First-principles data

formula & symmetry & system & method & remark & result \\
\hline
Mo$_2$Ga$_2$C & P6$_3$/mmc, no. 194 & Ir$_{Mo}$ center, substituted fraction x = 1/16 & r2SCAN meta-GGA & - & lattice parameter along the a axis 3.034 angstrom; cell length c 18.03 angstrom; ⟨d$_{NN}$⟩ (dopant site, 3-fold coordination) 2.281 angstrom; volumetric strain based on volume per atom -0.307 % \\
CrMnSb$_2$O$_8$(100) surface & Cmmm, no. 65 & 9.6 Å thick film & PET-OMat-S (machine-learned potential) & not the ground state & E$_{surf}$ 1.5 J/m2 \\
Mg14GaSn & P4/mmm & neutral Ga-on-Mg antisite (site 4 of 5), 32-atom cell, from the pure elements & HSE06 hybrid DFT & doubtful: it includes the strain energy of another functional's geometry & formation energy E$_f$ -0.2 eV \\
In$_5$N$_4$P(11$\bar{2}$0) surface & R3m, no. 160 & 3.6 Å thick film & HSE12 & - & conduction band minimum below the vacuum level 3.7 eV \\
Sr$_2$Pt$_4$Zn$_3$Ga & C222, no. 21 & Cu$_{Pt}$ center (site 1 of 3), substituted fraction x = 1/12 & r2SCAN meta-GGA & - & substitution energy E$_{sub}$ 1.4 eV \\
InAl$_4$P$_5$ & I$\bar{4}$m2, no. 119 & Al$_{In}^{×}$ center, 50 atoms per supercell, pure elements as reference & SCAN+rVV10 & doubtful: it includes the strain energy of another functional's geometry & formation energy E$_f$ -0.9 eV \\
Y2Pt4AgAl3 & P-4m2 & - & MACE-MPA-0 (machine-learned potential) & - & ΔH$_f$ -1.0 eV/atom \\
BaYCuSe3 & P21/m & - & r2SCAN meta-GGA & - & bulk elastic modulus 48 GPa \\
LaCu$_2$Zn$_4$ & I4/mmm, no. 139 & Y$_{La}$ center, substituted fraction x = 1/4 & TM & doubtful: it includes the strain energy of another functional's geometry & substitution energy E$_{sub}$ -0.2 eV \\
Mo$_3$S$_2$Se$_4$ & - & freestanding sheet & r2SCAN meta-GGA & doubtful & IP 5.5 eV \\
WMo$_3$SSe$_7$ & P3m1, no. 156 & Se$_{i}^{×}$ center, 36 atoms per supercell, pure elements as reference & GGA-PBEsol & doubtful: it includes the strain energy of another functional's geometry & formation energy E$_f$ 1.9 eV \\
BeZn$_4$S$_5$(100) surface & I$\bar{4}$m2, no. 119 & 7.4 Å thick film & sX-LDA & - & IP 6.9 eV \\